DFT results

crystal  functional  volume increase due to the dopant [Å3]  residual energy E_res after removing the dopant [eV]  abs(ΔV) remaining after removal of the dopant [Å3]
Ga substituting for Ge in an amorphous Ti₀.₆₂(Si,Ge)0.38 contact film on Si₀.₅Ge₀.₅ (sample 1, site 10, 8 Ti and 1 Si neighbors)  r²SCAN  0.371  0.00028  0.031